{"formula": "SrAg2Ga", "sg": "R-3m", "case": "+1.6% strain along the [1-100] axis, no transverse cell relaxation", "xc": "BLYP", "average DOS within approximately ±0.2 eV of the Fermi level [states/eV per atom]": 0.514, "mean Fermi speed [10⁵ m/s]": 6.553}
{"formula": "BaCo2F6", "sg": "P-31m", "case": "uniaxial strain ∥ [11-20]: +2.4%", "xc": "AM05+U", "largest local magnetic moment (spin contribution) [μ_B]": 2.802}
{"formula": "Mg3Te2Se", "sg": "Immm", "xc": "r²SCAN50", "calculated energy band gap [eV]": 3.30}
{"formula": "Ba3Bi2", "sg": "R-3", "case": "constrained to the Sr3Bi2 lattice", "xc": "HSE06 hybrid DFT", "calculated lowest direct bandgap [eV]": 0.250}